Calculated properties

When tetragonal TiNbV2N4 [P4/mmm, No. 123] ((110) in-plane biaxial strain of +2%) is calculated with DFT (r2SCAN), the lattice constant a is 3.010 Å, the lattice constant c is 8.617 Å, the density is 6.355 g/cm³, the mean distance to the nearest neighbour is 2.097 Å, the shortest distance from Ti to its first shell of neighbours is 2.097 Å and the longest distance from Ti to its first shell of neighbours is 2.160 Å.
We ran PET-MAD-S 1.6 (machine-learned potential) on RaIrNiSe6 [P-6m2] (remark: doubtful: it relaxed to a cell whose proportions differ from the given one's by over 8%) and found that its lowest optical phonon at the zone centre (negative if imaginary) is -37.30 cm⁻¹.
We ran DFT (r2SCAN) on cubic NbSTe [F-43m, No. 216] and found that its density of states within about 0.4 eV of the Fermi level is 0.692 states/eV per atom.
When ZnBiNO [P4/nmm] (at 12 GPa) is calculated with DFT-PBEsol, the median energy of the optical transitions is 4.255 eV.
When trigonal ZnAsP [P3m1, No. 156] (using the ZnSbP cell parameters) is calculated with DFT-PBEsol, the density of states within about 0.2 eV of the Fermi level is 0.347 states/eV per atom and the mean Fermi velocity is 7.841 10⁵ m/s.
We ran DFT-PBEsol on tetragonal Sc5Mn4Cu [P4/mmm, No. 123] and found that its net moment is 0.7 μB/atom.
When PuAl3 [Pm-3m] (+1.5% biaxial strain in the (001) plane) is calculated with WC, the net moment is 0.0 μB/atom.
When orthorhombic MnCu2Pt2Pd4 [Imm2, No. 44] is calculated with DFT (r2SCAN), the net moment is 0.5 μB/atom.
We ran HSE12s on cubic LiMgAl4 [F-43m, No. 216] and found that its volume is 18 Å³/atom.
We ran DFT (r2SCAN) on BaSr2MgP2O [I4mm] and found that its hole mass (harmonic mean over directions) is 0.496 m_e.
When tetragonal YPd2Bi [P4/mmm, No. 123] (P4/mmm ordering, 67% unlike pairs) is calculated with DFT (r2SCAN), the density is 10.22 g/cm³ and the mean distance to the nearest neighbour is 3.037 Å.
We ran CAM-B3LYP on orthorhombic FeRu3Al12 [Amm2, No. 38] and found that its calculated band gap is 2.9 eV.
When triclinic In4Hf2GeO12 [P1, No. 1] is calculated with PET-MAD-S 1.6 (machine-learned potential), the volume is 12 Å³/atom.
When triclinic C6H16Al2Cl4N2 [P-1, No. 2] is calculated with r²SCAN+D3(BJ), the volume is 11 Å³/atom.
Experiment gives unstrained LiTaO3 (R3c) a band gap of 4.8 eV. When LiTaO3 [R-3c] (+2.25% shear strain between [0001] and [1-100]) is calculated with DFT-PBEsol, the calculated band gap is 3.2 eV.
We ran DFT (r2SCAN) on monoclinic In4TeS3 [C2/m, No. 12] (Cm ordering, 50% unlike pairs) and found that its hole mass (harmonic mean over directions) is 0.611 m_e and its energy relative to the Pm order is -3.542 meV/atom.